Simulation summary

Q: What does rev-vdW-DF2 give for benzene adsorbed on Ir(111), with a quarter layer of O in fcc hollows (2×2) (0.98 intact molecules per nm²) (remark: a bond of the surface opens)?
A: The shortest bond from adsorbate C to surface Ir is 2.15 Å.